DFT results

## Cl_O-doped rutile-type GeO2 (P42/mnm) at 2.08% O-site occupancy (1.5×10^21 cm^-3), periodic array of neutral dopants, at the undoped r2SCAN lattice, site symmetry mm2
r2SCAN results
remark: not checked against measurements
mean nearest-neighbor distance of Cl: 2.177 Å
shortest nearest-neighbor distance of Cl: 2.167 Å
longest nearest-neighbor distance of Cl: 2.182 Å
displacement of Cl from the lattice site: 0.09 Å
mean nearest-neighbor distance of the replaced atom in the undoped host: 1.888 Å

## short-circuited SrVO3(001)/wurtzite GaN(0001)/SrVO3(001) capacitor with VO2-terminated electrodes, 8 cation planes thick, cubic perovskite SrVO3 strained to fit the film, abrupt single-domain model
HSE06 band edges on the r²SCAN+rVV10 line-up results
remark: this method missed its lab check; an electrode reconstructed; sensitive to spin; a band edge is near the Fermi level in r2SCAN+rVV10, so carriers may spill into the film; in GaN, electron barriers came out too high and hole barriers too low
electron barrier (interface that the polarization points away from): 1.84 eV
electron barrier (interface that the polarization points toward): 0.26 eV
hole barrier (interface that the polarization points away from): 1.43 eV
hole barrier (interface that the polarization points toward): 3.01 eV

## Mo(NH3)P(PF3)4 adsorbate on the mixed molybdenum/nitrogen termination of beta-Mo2N(001)
rev-vdW-DF2 results
net Bader charge on the adsorbate: -1.22 e
work function change on adsorption (one adsorbate per 1.62 nm²): 0.25 eV
highest harmonic wavenumber of the adsorbate: 3435 cm-1

## the aqueous cleavage of the Si-O bond of Si(OH)3-OGe(OH)3 (a cluster model of SiGe's oxide) by HF2⁻ with NH4⁺, 3 further explicit waters, etchant at 1 mol/L, its parts already together, associative path
ωB97M-V/C-PCM//B3LYP-D4 results
remark: this method missed its lab check
Gibbs energy barrier at 25 °C (largest rise from the reactants or any minimum reached first): 42.4 kJ/mol
log10 of the Eyring rate per bond in s⁻¹ (25 °C, 1 mol/L of preassociated etchant): 5.4